## UOBr4 (I4/m)
the Bethe-Salpeter equation (on r2SCAN's bands) results
total oscillator strength of the lowest bright exciton: 0.11 per nm³
singlet–triplet energy gap ΔE$_{ST}$: 3.7 meV
oscillator strength of the first bright exciton along its strongest polarization direction: 0.2 per nm³
E$_{b}$^BSE (lowest singlet exciton): 1.486 eV
first bright exciton energy above S$_{1}$: 565 meV

## Na$_{3}$PO$_{3}$Se (R3c, rhombohedral)
the Bethe-Salpeter equation (on r2SCAN's bands) results
total oscillator strength of the lowest bright exciton: 2.56 per nm³
singlet–triplet energy gap ΔE$_{ST}$: 573.3 meV
oscillator strength of the first bright exciton along its strongest polarization direction: 3.8 per nm³
E$_{b}$^BSE (lowest singlet exciton): 1.120 eV
first bright exciton energy above S$_{1}$: 592 meV
energy of the first non-dark singlet exciton relative to the lowest singlet: 92 meV

## KAgV$_{2}$O$_{6}$ (potassium silver vanadium oxide) (C2/c, monoclinic)
the Bethe-Salpeter equation (on r2SCAN's bands) results
total oscillator strength of the lowest bright exciton: 0.17 per nm³
singlet–triplet energy gap ΔE$_{ST}$: 120.3 meV
oscillator strength of the first bright exciton along its strongest polarization direction: 0.5 per nm³
E$_{b}$^BSE (lowest singlet exciton): 0.855 eV
first bright exciton energy above S$_{1}$: 0.000 meV
energy of the first non-dark singlet exciton relative to the lowest singlet: 0.000 meV

## K$_{3}$H$_{5}$P$_{4}$O$_{14}$ (C2/c, monoclinic)
the Bethe-Salpeter equation (on r2SCAN's bands) results
total oscillator strength of the lowest bright exciton: 0.35 per nm³
singlet–triplet energy gap ΔE$_{ST}$: 188.6 meV
oscillator strength of the first bright exciton along its strongest polarization direction: 1.1 per nm³
E$_{b}$^BSE (lowest singlet exciton): 1.313 eV
first bright exciton energy above S$_{1}$: 377 meV
energy of the first non-dark singlet exciton relative to the lowest singlet: 0.000 meV

## Rb2Al2As2O7 (P-3m1)
the Bethe-Salpeter equation (on r2SCAN's bands) results
total oscillator strength of the lowest bright exciton: 3.83 per nm³
singlet–triplet energy gap ΔE$_{ST}$: 1063.2 meV
oscillator strength of the first bright exciton along its strongest polarization direction: 5.7 per nm³
E$_{b}$^BSE (lowest singlet exciton): 1.454 eV
first bright exciton energy above S$_{1}$: 0.000 meV
energy of the first non-dark singlet exciton relative to the lowest singlet: 0.000 meV

## K4SnO4 (P-1)
the Bethe-Salpeter equation (on r2SCAN's bands) results
total oscillator strength of the lowest bright exciton: 0.83 per nm³
singlet–triplet energy gap ΔE$_{ST}$: 287.6 meV
oscillator strength of the first bright exciton along its strongest polarization direction: 2.5 per nm³
E$_{b}$^BSE (lowest singlet exciton): 1.100 eV
first bright exciton energy above S$_{1}$: 226 meV
energy of the first non-dark singlet exciton relative to the lowest singlet: 7 meV

## Sr(HF)$_{2}$(HF$_{2}$)F (Pcca, orthorhombic)
the Bethe-Salpeter equation (on r2SCAN's bands) results
total oscillator strength of the lowest bright exciton: 0.34 per nm³
singlet–triplet energy gap ΔE$_{ST}$: 146.6 meV
oscillator strength of the first bright exciton along its strongest polarization direction: 1.0 per nm³
E$_{b}$^BSE (lowest singlet exciton): 1.987 eV
first bright exciton energy above S$_{1}$: 291 meV
energy of the first non-dark singlet exciton relative to the lowest singlet: 291 meV

## alpha-NaOH (Cmcm, orthorhombic)
the Bethe-Salpeter equation (on r2SCAN's bands) results
total oscillator strength of the lowest bright exciton: 1.97 per nm³
singlet–triplet energy gap ΔE$_{ST}$: 243.3 meV
oscillator strength of the first bright exciton along its strongest polarization direction: 5.9 per nm³
E$_{b}$^BSE (lowest singlet exciton): 1.297 eV
first bright exciton energy above S$_{1}$: 0.000 meV
energy of the first non-dark singlet exciton relative to the lowest singlet: 0.000 meV

## NbOCl$_{3}$ (P$\bar{4}$2$_{1}$m, tetragonal)
the Bethe-Salpeter equation (on r2SCAN's bands) results
total oscillator strength of the lowest bright exciton: 0.50 per nm³
singlet–triplet energy gap ΔE$_{ST}$: 376.4 meV
oscillator strength of the first bright exciton along its strongest polarization direction: 0.8 per nm³
E$_{b}$^BSE (lowest singlet exciton): 1.765 eV
first bright exciton energy above S$_{1}$: 413 meV

## Hg2TaOF5 (P-1)
the Bethe-Salpeter equation (on r2SCAN's bands) results
total oscillator strength of the lowest bright exciton: 4.67 per nm³
singlet–triplet energy gap ΔE$_{ST}$: 853.2 meV
oscillator strength of the first bright exciton along its strongest polarization direction: 14.0 per nm³
E$_{b}$^BSE (lowest singlet exciton): 0.814 eV
first bright exciton energy above S$_{1}$: 0.000 meV
energy of the first non-dark singlet exciton relative to the lowest singlet: 0.000 meV

## antiferroelectric NaCN
the Bethe-Salpeter equation (on r2SCAN's bands) results
total oscillator strength of the lowest bright exciton: 1.12 per nm³
singlet–triplet energy gap ΔE$_{ST}$: 1334.1 meV
E$_{b}$^BSE (lowest singlet exciton): 3.078 eV
first bright exciton energy above S$_{1}$: 0.000 meV

## CaHF (F$\bar{4}$3m, cubic)
the Bethe-Salpeter equation (on r2SCAN's bands) results
total oscillator strength of the lowest bright exciton: 8.71 per nm³
singlet–triplet energy gap ΔE$_{ST}$: 452.4 meV
oscillator strength of the first bright exciton along its strongest polarization direction: 8.7 per nm³
E$_{b}$^BSE (lowest singlet exciton): 1.883 eV
first bright exciton energy above S$_{1}$: 0.000 meV
energy of the first non-dark singlet exciton relative to the lowest singlet: 0.000 meV

## RbKO (rubidium potassium oxide) (R$\bar{3}$m, rhombohedral)
the Bethe-Salpeter equation (on r2SCAN's bands) results
total oscillator strength of the lowest bright exciton: 1.53 per nm³
oscillator strength of the first bright exciton along its strongest polarization direction: 2.3 per nm³
E$_{b}$^BSE (lowest singlet exciton): 0.604 eV
first bright exciton energy above S$_{1}$: 266 meV
energy of the first non-dark singlet exciton relative to the lowest singlet: 266 meV

## InAlP$_{2}$S$_{8}$ (P222, orthorhombic)
the Bethe-Salpeter equation (on r2SCAN's bands) results
total oscillator strength of the lowest bright exciton: 0.22 per nm³
singlet–triplet energy gap ΔE$_{ST}$: 325.0 meV
oscillator strength of the first bright exciton along its strongest polarization direction: 0.7 per nm³
E$_{b}$^BSE (lowest singlet exciton): 0.905 eV
first bright exciton energy above S$_{1}$: 204 meV

## As$_{2}$SO$_{6}$ (P2$_{1}$2$_{1}$2, orthorhombic)
the Bethe-Salpeter equation (on r2SCAN's bands) results
total oscillator strength of the lowest bright exciton: 3.94 per nm³
singlet–triplet energy gap ΔE$_{ST}$: 770.6 meV
oscillator strength of the first bright exciton along its strongest polarization direction: 11.8 per nm³
E$_{b}$^BSE (lowest singlet exciton): 1.159 eV
first bright exciton energy above S$_{1}$: 17 meV
energy of the first non-dark singlet exciton relative to the lowest singlet: 17 meV

## GeF$_{2}$ (Pnma, orthorhombic)
the Bethe-Salpeter equation (on r2SCAN's bands) results
total oscillator strength of the lowest bright exciton: 8.50 per nm³
singlet–triplet energy gap ΔE$_{ST}$: 1247.7 meV
E$_{b}$^BSE (lowest singlet exciton): 1.236 eV
first bright exciton energy above S$_{1}$: 35 meV